Calculated properties

niobium nitride (NbN) (space group Fm3̄m, cubic), stretched equally in all directions within (111), thickness unconstrained
functional: r2SCAN meta-GGA
remark: in r2SCAN the structure is unstable, or nearly so, even before it's strained
in-plane normal stress (along [1-10], at the highest stress, positive in tension): 35.1 GPa
in-plane normal stress (perpendicular to [1-10] in the plane, at the highest stress, positive in tension): 35.1 GPa
shortest Nb-N distance (among the unstrained crystal's neighbours, at the highest stress): 2.31 Å
longest Nb-N distance (among the unstrained crystal's neighbours, at the highest stress): 2.31 Å